First-principles data

| Formula | Case | Theory | Remark | Result |
|---|---|---|---|---|
| bare Ru(0001) | C atom (bonded to H and 2 N, and to Ru of the surface) of intact adsorbed imidazole, coverage 0.99 per nm² | RPBE ΔSCF on r2SCAN+rVV10 geometries | not checked against measurements | core-level C 1s binding-energy shift (relative to C bonded to H and 2 N in gaseous imidazole, after adding the adsorbate-free surface's work function) -1.09 eV |
| Mo(110) (clean surface) | C atom (bonded to 3 H and Si; one of 3 alike) of intact adsorbed SiMe3(NEt2), coverage 0.89 per nm² | r2SCAN ΔSCF on r2SCAN+rVV10 geometries | not checked against measurements | core-level C 1s binding-energy shift (relative to C bonded to 3 H and Si in gaseous SiMe3(NEt2), after adding the adsorbate-free surface's work function) -0.64 eV; initial-state part of the C 1s shift (relative to C bonded to 3 H and Si in gaseous SiMe3(NEt2), after adding the adsorbate-free surface's work function) 1.66 eV; final-state (screening) part of the C 1s shift (relative to C bonded to 3 H and Si in gaseous SiMe3(NEt2), after adding the adsorbate-free surface's work function) -2.30 eV |